{"compound": "Ti2CrPt2CuAl2", "space_group": "P-4m2", "system": "point defect Zr_{Ti}, 1 out of 8", "method": "PBEsol", "density of states within about 0.4 eV of the Fermi level [states/eV per atom]": 0.532}